{"compound": "amorphous phase of In-Ga-Zn-O with 1:1:4 cation stoichiometry", "system": "O atom (bonded to 1 Ga and 3 Zn; 3.62 Å from the defect) at interstitial H (charge -1; as a hydroxyl; nearest metals Zn at 2.5 Å, Zn at 2.5 Å, Zn at 2.5 Å, Zn at 2.6 Å and Zn at 3.1 Å)", "method": "r2SCAN meta-GGA", "remark": "not checked against measurements; a learned potential made the glass; metals trap two of the electrons, and in HSE06 such forms are almost never as stable as charge +1; without the cell's charged background, about 0.2 eV higher per unit of positive charge; with the core hole its sign may differ", "initial-state O 1s binding-energy shift (relative to its element's mean in the defect-free film) [eV]": 0.48, "initial-state O 1s binding-energy shift (relative to the same atom without the defect) [eV]": 0.06}
{"compound": "amorphous phase of In-Ga-Zn-O with 5:1:3 cation stoichiometry", "system": "O atom (bonded to 2 In and 1 Ga; 2.91 Å from the defect) at an O vacancy holding two H (charge 0; as two H on metals; the missing O was bonded to 3 In and 1 Zn; nearest metals In at 1.9 Å, In at 2.5 Å, In at 2.5 Å, Zn at 2.6 Å and In at 3.6 Å)", "method": "r2SCAN meta-GGA", "remark": "not checked against measurements; a learned potential made the glass; with the core hole its sign may differ", "initial-state O 1s binding-energy shift (relative to its element's mean in the defect-free film) [eV]": -0.34, "initial-state O 1s binding-energy shift (relative to the same atom without the defect) [eV]": 0.00}